First-principles data

We ran r²SCAN+U on monoclinic strontium iron tungstate and found that its mean Bader basin volume (Sr) is 15.8 Å³, its mean Bader basin volume (Fe) is 9.1 Å³, its mean Bader basin volume (W) is 8.4 Å³ and its mean Bader basin volume (O) is 13.0 Å³.

We ran r2SCAN on HfZr4Co5 (P4/mmm) and found that its calculated band gap with spin-orbit coupling is 0.00 eV.

We ran r²SCAN+rVV10 on trigonal HfGaRbBr6 (P-31c) and found that its electron effective mass is 11.00 m_e.

When monoclinic CrCa5N5 (C2/m) is calculated with r2SCAN, the volume is 18.0 Å³/atom.